Simulation summary

[HSE06-D3(BJ)//r²SCAN+rVV10] amorphous Ta2O5 film surface with an areal OH density of 4.7/nm², reaction [C6H6N]* + MoO2Cl2 → Cl* + [C6H6N]MoO2Cl at a full inhibitor layer of aniline (bound by aniline + OH* → C6H6N* + H2O; 3.9 per nm²), less one molecule per cell,, surface cell area 1.27 nm² (remark: not checked against measurements; one patch of a glass that a learned potential made; the slab has a lower form): transition-state energy (relative to the separated reactants) = -0.14 eV, activation barrier (from the adsorbed state) = 0.62 eV, reaction energy (from the separated reactants to the separated products) = 0.38 eV
[CCSD(T)//ωB97X-D3(BJ)] the gas-phase dissociative electron attachment e⁻ + SiH(NEt2) → Si(NEt2) + H⁻ (remark: not checked against measurements): thermochemical threshold energy at 0 K = 2.51 eV
[r²SCAN+rVV10] free-standing Hf0.5Zr0.5O2 slab (parent phase: non-polar orthorhombic Pbcn, orientation: (100), cation layers: 6), orientation given for a 4.9 Å × 5.7 Å × 5.2 Å cell, alternating hafnium and zirconium planes, biaxial strain ε = +3%, bare surfaces (remark: not checked against measurements; the k-mesh can miss a band edge): electron affinity (from the bulk band edge, mean of both faces) = 3.25 eV
[PBE0-D3(BJ)//ωB97X-D3(BJ)] gaseous SnH3(NH2), name: amidotrihydridotin (remark: not checked against measurements): vertical ionization energy = 9.39 eV, adiabatic ionization energy = 8.65 eV
[r²SCAN+rVV10//rev-vdW-DF2] SiF3I adspecies on the Si termination of CoSi2(111) (remark: the same calculation in rev-vdW-DF2 missed its lab check on binding energies): harmonic free energy of adsorption at 10 Pa (200 °C) = 0.87 eV, harmonic free energy of adsorption at 10 Pa (300 °C) = 1.11 eV, harmonic free energy of adsorption at 10 Pa (400 °C) = 1.34 eV
[transition-state theory on r²SCAN+rVV10] clean TiN(100) surface, reaction Ru(chd)(CO)3 → Ru(chd)(CO)2* + CO* (Ru(chd)(CO)3 = tricarbonyl(1,3-cyclohexadiene)ruthenium) at a full inhibitor layer of pyridine (bound by pyridine → C5H4N* + ½ H2; 4.5 per nm²), at a gas pressure of 10 Pa, in a 1.78 nm² simulation cell (remark: not checked against measurements; a higher saddle may lie on the way; from a constrained structure, not a true saddle; with estimated vibrations): log10 of the reverse rate constant in s⁻¹ (250 °C) = 6.4
[PBEsol] β-Si3N4(0001) with 6.0 NH2 and 6.0 NH per nm², band of the rock of CH3 bonded to C (mixed with the rock of CH2 bonded to C and N; the 3rd highest in wavenumber of 3 such; 2 modes per cell) at the reacting site after the step N-H* + Hf(NEtMe)4 → N-Hf(NEtMe)3* + HNEtMe, 1.5 nm² cell (remark: not checked against measurements; the product may have lower forms; rough, from few k-points): infrared intensity (per cell, summed over both in-plane directions) = 10 km/mol
[HSE06 (partly with r²SCAN force constants) + T-matrix and Boltzmann transport] MgO in Fm-3m, #225, Mg vacancy, defect charge -2, carrier-phonon scattering not included (remark: the same calculation in r2SCAN missed its lab check on dopants that give free carriers; the defect's scattering is probably a little low; the change in the bonds probably reaches beyond the atoms calculated; a lower structure may have been missed; this charge state may not be the stable one): threshold defect concentration (lowering the lattice thermal conductivity at 300 K by 10%) = 3.5e+19 cm⁻³, threshold defect concentration (lowering the lattice thermal conductivity at 300 K by 50%) = 5.6e+20 cm⁻³
[r²SCAN+rVV10//rev-vdW-DF2] RhCl(CO)2 adsorbed on Al/Rh-terminated RhAl(110) (remark: the same calculation in rev-vdW-DF2 missed its lab check on binding energies; some starts fell apart, so it may be short-lived): harmonic free energy of adsorption at 10 Pa (200 °C) = -2.28 eV, harmonic free energy of adsorption at 10 Pa (300 °C) = -1.99 eV, harmonic free energy of adsorption at 10 Pa (400 °C) = -1.71 eV
[harmonic transition-state theory on optB88-vdW//rev-vdW-DF2] the reaction AlCpCl* → Al(Cp)* + Cl* on Al-terminated γ-TiAl(110) (remark: the same calculation in rev-vdW-DF2 missed its lab check on barriers): log10 of the forward rate constant in s⁻¹ (200 °C) = 10.1, log10 of the forward rate constant in s⁻¹ (300 °C) = 10.6, log10 of the forward rate constant in s⁻¹ (400 °C) = 10.9, log10 of the backward rate constant in s⁻¹ (300 °C, per site at unit coverages) = 12.6
[RPBE//r²SCAN+rVV10] Ru(0001) with an adatom, reaction Ru* + 5 CO(g) → Ru(CO)5(g) at the added Ru atom (originally bonded to 3 Ru), 1.57 nm² cell (remark: not checked against measurements; its electronic state is in doubt): overall reaction energy per atom removed = -4.77 eV
[ωB97M-V//PBE0-D3(BJ)] gas-phase reaction TaCl4(NEtMe) → TaHCl4 + MeN=CHMe (remark: not checked against measurements; the saddle lies below the separated products): activation enthalpy at 298 K (one step) = 152.9 kJ/mol, Gibbs energy of activation at 298 K and 1 bar (one step) = 157 kJ/mol, Gibbs energy of activation at 500 K and 1 bar (one step) = 159 kJ/mol, Gibbs energy of activation at 700 K and 1 bar (one step) = 161 kJ/mol
[LAK on r²SCAN geometries] amorphous 1:4:1 indium-gallium-zinc oxide, O atom (bonded to 1 In, 1 Ga and 1 Zn; 3.32 Å from the defect) at interstitial H (charge +1; as a hydroxyl; nearest metals Ga at 2.4 Å, Ga at 2.6 Å, In at 2.6 Å, Ga at 2.8 Å and Ga at 2.9 Å) (remark: such values missed their lab check; a learned potential made the glass; includes a lasting rearrangement of the glass): quadrupole coupling C_Q of ¹⁷O = 4.94 MHz
[PBEsol on r²SCAN geometries] AlAs in F-43m, #216, Al-site Sb at the (111) ISF, net charge 0 e (remark: not checked against measurements): segregation energy (on the site nearest the fault plane, negative if bound) = -0.225 eV
[r²SCAN molecular dynamics] (100)-oriented Si (2×1 reconstruction, starting termination of one H per dimer atom, subsequent HCl uptake of 0.8 nm⁻²), recoil ejection of SiH2 from the surface, single trajectory, recoil energy 6.438 eV, whole SiH2 group kicked along the outward surface normal, 2 Si–Si bonds to the surface, group's Si atom 1.78 Å below the topmost atom, 1.18 nm² cell, 0 K: magnetic moment within the SiH2's atomic spheres (at 8.47 fs) = 0.00 μB, magnetic moment within the SiH2's atomic spheres (at 18.21 fs) = 0.00 μB, magnetic moment within the SiH2's atomic spheres (at 29.14 fs) = 0.00 μB, magnetic moment within the SiH2's atomic spheres (at 47.27 fs) = 0.00 μB, magnetic moment within the SiH2's atomic spheres (at 87.03 fs) = 0.00 μB, magnetic moment within the SiH2's atomic spheres (at 157.49 fs) = 0.00 μB
[r²SCAN-D4/SMD//B3LYP-D4] wet-chemical scission of the titanium silicate model compound Ti(OH)3–OSi(OH)3 at its Ti–O bond by aqueous H2O2 along a pathway that conserves the O–O bond, 3 extra explicit H2O, [etchant] = 1 M, incoming ligand coordinates to the metal first (remark: this method missed its lab check; includes the metal's uptake of water; the metal may hold too few waters; forms with a further bridge, which can be much lower, were left out): Gibbs energy of the reactant complex relative to the separated reactants (25 °C) = -0.9 kJ/mol, Gibbs energy of the first transition state relative to the separated reactants (Ti-O forms, 25 °C) = 34.4 kJ/mol, Gibbs energy of the intermediate relative to the separated reactants (with the bond whole and a new group other than water on the metal, 25 °C) = 26.0 kJ/mol, Gibbs energy of the second transition state relative to the separated reactants (Ti-O breaks, 25 °C) = 29.7 kJ/mol, Gibbs energy of the product complex relative to the separated reactants (25 °C) = -19.9 kJ/mol